silver tetrathioarsenate (Pmn2$_{1}$, orthorhombic) by a photovoltaic cell's simulation (drift-diffusion, with HSE06's gap and AMSET on r2SCAN's bands) -> cell efficiency under the laser at 405 nm 36.3 %, fill factor under the laser at 405 nm 86 %, short-circuit current per watt under the laser at 405 nm 325 mA/W, open-circuit voltage under the laser at 405 nm 1.30 V
Ag$_{2}$S$_{3}$ (Fdd2, orthorhombic) by a photovoltaic cell's simulation (drift-diffusion, with HSE06's gap and AMSET on r2SCAN's bands) (remark: relaxed again to a c axis 9% shorter than its try's) -> cell efficiency under the laser at 405 nm 51.3 %, fill factor under the laser at 405 nm 89 %, short-circuit current per watt under the laser at 405 nm 323 mA/W, open-circuit voltage under the laser at 405 nm 1.79 V
ScInS$_{3}$ (Cmc2$_{1}$, orthorhombic) by a photovoltaic cell's simulation (drift-diffusion, with HSE06's gap and AMSET on r2SCAN's bands) -> cell efficiency under the laser at 405 nm 43.4 %, fill factor under the laser at 405 nm 78 %, short-circuit current per watt under the laser at 405 nm 275 mA/W, open-circuit voltage under the laser at 405 nm 2.04 V
ordered In$_{0.75}$Al$_{0.25}$N (Cm, monoclinic) by a photovoltaic cell's simulation (drift-diffusion, with HSE06's gap and AMSET on r2SCAN's bands) -> cell efficiency under the laser at 405 nm 28.0 %, fill factor under the laser at 405 nm 84 %, short-circuit current per watt under the laser at 405 nm 324 mA/W, open-circuit voltage under the laser at 405 nm 1.03 V
Sm2O2Se (P-3m1) by a photovoltaic cell's simulation (drift-diffusion, with HSE06's gap and AMSET on r2SCAN's bands) -> cell efficiency under the laser at 405 nm 0.00 %
Ga$_{4}$GeS$_{4}$ (Pa$\bar{3}$, cubic) by a photovoltaic cell's simulation (drift-diffusion, with HSE06's gap and AMSET on r2SCAN's bands) -> cell efficiency under the laser at 405 nm 66.9 %, fill factor under the laser at 405 nm 88 %, short-circuit current per watt under the laser at 405 nm 324 mA/W, open-circuit voltage under the laser at 405 nm 2.34 V
caesium tetrathiomolybdate (Pnma, orthorhombic), light: 405, lifetime: 1, gap: G0W0, bands: semilocal by a photovoltaic cell's simulation (drift-diffusion, with G0W0's gap and AMSET on r2SCAN's bands) -> cell efficiency under the laser at 405 nm 0.00 %
Cd2Si2AsP3 (C2) by a photovoltaic cell's simulation (drift-diffusion, with HSE06's gap and AMSET on r2SCAN's bands) -> cell efficiency under the laser at 405 nm 44.4 %, fill factor under the laser at 405 nm 88 %, short-circuit current per watt under the laser at 405 nm 325 mA/W, open-circuit voltage under the laser at 405 nm 1.56 V
Ba3WN4 (Pbca) by a photovoltaic cell's simulation (drift-diffusion, with HSE06's gap and AMSET on r2SCAN's bands) -> cell efficiency under the laser at 405 nm 30.1 %, fill factor under the laser at 405 nm 66 %, short-circuit current per watt under the laser at 405 nm 197 mA/W, open-circuit voltage under the laser at 405 nm 2.31 V
stannite Cu2CdSiTe4 (I-42m) by a photovoltaic cell's simulation (drift-diffusion, with HSE06's gap and AMSET on r2SCAN's bands) -> cell efficiency under the laser at 405 nm 19.8 %, fill factor under the laser at 405 nm 80 %, short-circuit current per watt under the laser at 405 nm 326 mA/W, open-circuit voltage under the laser at 405 nm 0.76 V